{"formula": "tetragonal CaHfPt₂", "sg": "P4/mmm, no. 123", "case": "on the lattice of CaHfNi2", "xc": "HSE", "density of states within about 0.2 eV of the Fermi energy [states/eV per atom]": 0.386, "average band velocity magnitude at EF [10⁵ m/s]": 7.417}